Computed values

[LAK on r²SCAN geometries] amorphous InGaZnO4, Ga atom (bonded to 4 O; to 5 O without the defect; 2.15 Å from the defect) at an O vacancy (charge +2; the missing O was bonded to 2 Ga and 1 Zn; nearest metals Ga at 2.1 Å, Zn at 2.2 Å, Ga at 2.6 Å, Zn at 3.0 Å and In at 3.2 Å) (remark: such values missed their lab check; a learned potential made the glass): NQCC C_Q for Ga-71 = -13.5 MHz
[r²SCAN with HSE06 band edges] HfO2 (space group Pca21), interstitial Ni, with the pure elements as reservoirs (remark: a lower state may be missing; not checked against measurements): defect formation enthalpy with the Fermi energy at midgap = 3.21 eV, equilibrium charge state for a mid-gap Fermi level = 1 e